{"compound": "ordered Ge₀.₂₅Si₀.₇₅", "space_group": "#115", "system": "Mg dopant on a Si site, ordered alloy, host site 2g (neighbors: 2 × Si, 2 × Ge, ⟨d⟩ = 2.38 Å)", "method": "DD-RSH-CAM", "remark": "a charge may not be stable; this method missed its lab check", "(1−/2−) double acceptor level above the valence band [eV]": 0.68, "(1−/2−) double acceptor level below the conduction band [eV]": 0.19}
{"compound": "anatase (titanium dioxide)", "system": "N dopant on an O site, M_tot = 1 μ_B at q = +2, M_tot = 0 μ_B at q = +1, metastable state at q = +1", "method": "DD-r2SCAN", "remark": "one charge is never the lowest (negative U); it has rearranged away from the named sites", "(2+/1+) double donor level above the valence band [eV]": 3.05, "(2+/1+) double donor level below the conduction band [eV]": 0.92}
{"compound": "adsorbed Cl atom on free-standing monolayer 2H-WSe₂ under 2% biaxial compressive strain", "method": "r2SCAN+rVV10", "remark": "such values missed their lab check", "(1+/0) donor level above the valence band [eV]": -0.38, "(1+/0) donor level below the conduction band [eV]": 2.15, "ε(+1/0) − E_vac [eV]": -5.65, "(0/1−) acceptor level above the valence band [eV]": 0.56, "(0/1−) acceptor level below the conduction band [eV]": 1.21, "ε(0/-1) − E_vac [eV]": -4.71}
{"compound": "4H-silicon carbide", "system": "complex of F at an interstitial site and a vanadium dopant on a Si site, ground-state structure at each charge state q", "method": "r2SCAN", "remark": "not checked against measurements", "(1−/2−) double acceptor level above the valence band [eV]": 2.11, "linear pressure coefficient of ε(-1/-2) − E_VBM [meV/GPa]": 13, "∂(E_CBM − ε(-1/-2))/∂P [meV/GPa]": -11}
{"compound": "α-alumina", "space_group": "#167", "system": "complex of a Si dopant on an Al site and a La dopant on an Al site, ground-state structure at each charge state q", "method": "HSE06", "remark": "its two charges lie on unlike sites or axes; not checked against measurements", "(1+/1−) transition level above the valence band [eV]": 6.94, "linear pressure coefficient of ε(+1/-1) − E_VBM [meV/GPa]": 42, "∂(E_CBM − ε(+1/-1))/∂P [meV/GPa]": 9}
{"compound": "diamond cubic silicon", "system": "complex of a Zn substitutional and a Sn substitutional, M_tot = 0 μ_B at q = 0, M_tot = 1 μ_B at q = -1", "method": "HISS", "remark": "this method missed its lab check", "(0/1−) acceptor level above the valence band [eV]": 0.56, "(0/1−) acceptor level below the conduction band [eV]": 0.86}
{"compound": "In atom inserted into amorphous LaAlO₃", "system": "mean of per-cell minimum-energy sites", "method": "HSE06 on r2SCAN geometries", "remark": "not checked against measurements; a learned potential made the glass; charge or spin leaves the guest in some cells", "(1+/0) donor level above the valence band [eV]": 4.14}
{"compound": "HfSiO4", "space_group": "I41/amd", "system": "Cu on Si's site", "method": "HSE06", "remark": "less sure for a partly filled d or f shell; the host's gap may be too narrow; this method missed its lab check", "(1+/0) donor level above the valence band [eV]": 0.48, "(1+/0) donor level below the conduction band [eV]": 6.76, "(0/1−) acceptor level above the valence band [eV]": 1.25, "(0/1−) acceptor level below the conduction band [eV]": 6.00, "(1−/2−) double acceptor level above the valence band [eV]": 2.86, "(1−/2−) double acceptor level below the conduction band [eV]": 4.39}